amorphous Al-Mg-Ti-O (cation ratio Al:Mg:Ti = 58:21:21)
functional: r2SCAN+rVV10
remark: a learned potential made the glass; this method failed its lab check; its conductivities tend to be low
Allen–Feldman thermal conductivity κAF at 300 K: 1.39 W m⁻¹ K⁻¹
heat diffusivity at 300 K: 0.555 mm²/s